1. AlGaN2 (Pmn21, orthorhombic): r²SCAN+rVV10 shear modulus 122 GPa, Young's modulus 306 GPa
2. Re2Ba2O9 (P4/nmm, tetragonal): DFT-PBEsol shear modulus 15 GPa, Young's modulus 38 GPa
3. Cu10SrO6 (Pnna, orthorhombic): r²SCAN+U shear modulus 11 GPa, Young's modulus 30 GPa
4. Magnéli phase Ti5O9: r²SCAN+U shear modulus 88 GPa, Young's modulus 229 GPa
5. Sn2Cd2SbP3 (C2, monoclinic): r²SCAN+rVV10 shear modulus 27 GPa, Young's modulus 71 GPa
6. CuSbI (R-3m, rhombohedral): r²SCAN+rVV10 shear modulus 12 GPa, Young's modulus 32 GPa
7. BiLuSe2 (R-3m, rhombohedral): r²SCAN+rVV10 shear modulus 17 GPa, Young's modulus 46 GPa
8. ScYTe6 (Amm2, orthorhombic): r²SCAN+rVV10 shear modulus 24 GPa, Young's modulus 61 GPa
9. PdScHo (Pnma, orthorhombic): DFT (r2SCAN) shear modulus 22 GPa, Young's modulus 59 GPa
10. NbTaB4 (P6/mmm, hexagonal): DFT (r2SCAN) shear modulus 208 GPa, Young's modulus 509 GPa
11. LiCdZnInTe4 (I-4): DFT (r2SCAN) shear modulus 15 GPa, Young's modulus 40 GPa
12. Mn2BaGe2 (I4/mmm, tetragonal): DFT (r2SCAN) shear modulus 46 GPa, Young's modulus 109 GPa
13. Li2TlBi (Fm-3m): r²SCAN+rVV10 shear modulus 23 GPa, Young's modulus 57 GPa
14. Mg2CuK3Si2O8 (Pca21, orthorhombic): r²SCAN+rVV10 shear modulus 29 GPa, Young's modulus 76 GPa
15. BaLaNbVO6 (C2/m): DFT (r2SCAN) shear modulus 76 GPa, Young's modulus 197 GPa
16. MgAg2GeTe4 (Pmn21, orthorhombic): DFT (r2SCAN) shear modulus 14 GPa, Young's modulus 37 GPa